Computed values

## clean (0001) facet of Ru, (2,4-dimethylpentadienyl)(ethylcyclopentadienyl)ruthenium adsorbed on a full inhibitor layer of butanal (bound by butanal → C4H7O* + ½ H2; 3.8 per nm²), less one molecule per cell,, surface cell area 1.57 nm²
r2SCAN+rVV10 results
remark: not checked against measurements
ΔE_ads for the molecularly adsorbed state (negative = stable): -0.75 eV